DFT results

When the etch step Cl2(g) → Cl (on 1 Al) + Cl (on 1 O), with the surface's Al-O formed (Cl2 breaking its Cl-Cl bond) on pristine amorphous Al₂O₃ (supercell cross-section 1.11 nm²) is calculated with transition-state theory on r2SCAN+rVV10 (remark: not checked against measurements; one patch of a glass that a learned potential made), the base-10 logarithm of the reaction rate in s⁻¹ per unoccupied site, starting from the gaseous reactant at 1 Torr and 250 °C is 1.9, the base-10 logarithm of the reaction rate in s⁻¹ per unoccupied site, starting from the gaseous reactant at 1 Torr and 600 °C is 2.1, the log10 of the rate constant in s⁻¹ for reaction from the adsorbed state at 25 °C is 1.2, the log10 of the rate constant in s⁻¹ for reaction from the adsorbed state at 250 °C is 6.0 and the log10 of the rate constant in s⁻¹ for reaction from the adsorbed state at 600 °C is 8.5.
When the aqueous oxidation of the Ge-Ge bond of GeH(OH)2-GeH3 (a cluster model of germanium) by H2O2 with HF (3 further explicit waters, etchant at 1 mol/L, its parts already together, an alternative to the lowest path found, multistep oxidation) is calculated with PBE0-D3(BJ)/SMD//B3LYP-D4 (remark: this method missed its lab check; ωB97M-V's barriers for Ge and SiGe are far above those from measured etch rates), the ΔG‡ at 25 °C (maximum rise in G from the reactants or any prior minimum) is 110.9 kJ/mol.
We ran r2SCAN on cleavage along a (111) plane doped with Se at Rh sites in Rh (Fm3̄m, no. 225) (Se areal density 4.0 nm⁻², i.e. 1 per 4 in-plane primitive cells, uncharged cell, interlayer spacing 2.19 Å at the cut) (remark: this method missed its lab check; r2SCAN probably overstates the clean faces' magnetism) and found that its change in relaxed cleavage energy per selenium atom (energy of segregation from the crystal to the cleaved surface, negative means embrittlement) is -2.13 eV and its relative change in relaxed W_sep vs. the pure crystal is -30.1 %.
We ran HSE06 on Mn on Hf's site in HfZrO4 (Pc) (polar orthorhombic phase, Hf and Zr in alternate (001) planes, charge -1, spin 2, about C1 symmetry, nucleus: O with 1 Hf at 2.04 Å and 2 Zr at 2.04 to 2.14 Å, 2.71 Å from the atom with the most spin) and found that its local p-channel spin population (PAW-sphere projection) is 0.008 electrons.
We ran r2SCAN on an O atom (bonded to 3 Ga; 3.12 Å from the defect) at an O vacancy (charge 0; the missing O was bonded to 3 Ga and 1 Zn; nearest metals Ga at 1.6 Å, Ga at 1.8 Å, Ga at 2.1 Å, Zn at 2.7 Å and Ga at 3.5 Å) in amorphous gallium zinc oxide with an atomic Ga:Zn ratio of 5:1 (remark: such values missed their lab check; a learned potential made the glass) and found that its ¹⁷O C_Q is 5.36 MHz and its asymmetry parameter η of the electric field gradient tensor is 0.16.
We ran ωB97M-V/C-PCM//B3LYP-D4 on the Si–O bond-breaking reaction in H₃PO₄-assisted aqueous hydrolysis of a low-k organosilicate, modeled by the Si(CH₃)F₂-OSiH₃ cluster (with 3 extra explicit water molecules and 1 M etchant, via an associative route) (remark: this method missed its lab check) and found that its ΔG‡ at 25 °C (maximum rise in G from the reactants or any prior minimum) is 62.9 kJ/mol and its decadic logarithm of the Eyring–Polanyi rate per bond in s⁻¹ at 25 °C with etchant at 1 mol dm⁻³ is 1.8.
We ran r2SCAN+rVV10 on the band of the bend of OH bonded to Hf and Ta (mixed with the Ta-O stretch of OH bonded to Ta; bend of OH bonded to Ta; the higher in wavenumber of 2 such; 2 modes per cell) at the reacting site after the step Ta-O-H* + HfCl4 → Ta-O-HfCl3* + HCl (earlier: TaCl5 binds at O-H and loses Cl as HCl, then H2O replaces the grafted group's Cl with OH, releasing HCl (four times)) on SiO₂(101) (α-cristobalite, 4.9 single silanols/nm²) (supercell cross-section 1.6 nm²) (remark: such values missed their lab check in r2SCAN+rVV10; the product may have lower forms) and found that its lowest harmonic normal-mode frequency within the band is 786 1/cm, its harmonic wave number of the uppermost mode in the band is 812 1/cm, its harmonic IR band position for out-of-plane polarization is 806 1/cm and its harmonic wavenumber for an electric field parallel to the surface is 789 1/cm.
When the CH₂CH₂CHCHCH ring adsorbed on Si/Ti-terminated Ti₅Si₃(0001) is calculated with rev-vdW-DF2 (remark: the program warned about an electronic state), the shortest adsorbate-to-substrate C–Ti bond distance is 2.03 Å, the shortest adsorbate-to-substrate H–Ti bond distance is 1.97 Å, the shortest adsorbate-to-substrate C–Si bond distance is 2.13 Å and the longest carbon-carbon bond length in the adsorbate is 1.56 Å.